1. (111)-oriented TiN with one NH on every N site of the next growth layer, surface N atom (bonded to 2 H and 3 Ti; donating 2 H bonds to N; 0.2 Å above the adsorbate-free surface's top heavy atom) beside intact adsorbed CO, surface concentration Γ = 1.08 nm⁻²: r2SCAN+rVV10 (remark: an idealized termination; a bond of the surface opens) bond length N-H 1.02 Å, shortest bond length N-Ti 2.12 Å, longest bond length N-Ti 2.28 Å, shortest hydrogen-bond length from H to its acceptor (donated to N) 2.30 Å
2. pristine monoclinic HfO₂(001), N atom (in C3H10NSi; bonded to H and Si, and to 2 Hf of the surface) of reacted SiMe3(NHSiMe3) (split into C3H10NSi (on Hf) and C3H9Si (on O)), surface concentration Γ = 0.95 nm⁻²: r2SCAN+rVV10 (remark: the surface is metastable, as it has a lower form; other products may be lower) bond length N-H 1.02 Å, bond length N-Si 1.78 Å, shortest bond length N-Hf (to the surface) 2.21 Å, longest bond length N-Hf (to the surface) 2.34 Å, height above the adsorbate-free surface's top heavy atom 0.6 Å
3. amorphous InGaZnO4 with 6.9 OH per nm², N atom (in C8H23N2Si; bonded to H, 2 C and Si; donating an H bond to O) of reacted SiH2(NEt2)2 (turned into C8H23N2Si (with H from the slab, on Ga and O)), coverage 0.43 per nm²: r2SCAN+rVV10 (remark: one small patch, and a learned potential made the glass; the surface is metastable, as it has a lower form; other products may be lower) bond length N-H 1.05 Å, bond length N-C 1.48 Å, bond length N-Si 2.02 Å, hydrogen-bond length from H to its acceptor (donated to O) 1.69 Å, height above the adsorbate-free surface's top heavy atom 1.5 Å